In₂P₂S₂TeSe₅ (space group No. 1)
functional: SCAN+rVV10
me*: 0.83 mₑ

Ba₂LaTaSe₆ (space group No. 148)
functional: hybrid DFT (HSE06)
me*: 0.39 mₑ

Sn₆S₃TeSe₂ (space group No. 8)
functional: DFT (r2SCAN)
remark: doubtful: the gap is so narrow that the bands may be inverted
me*: 0.16 mₑ

TiRuAl₂ (space group No. 216)
functional: WC
me*: 0.42 mₑ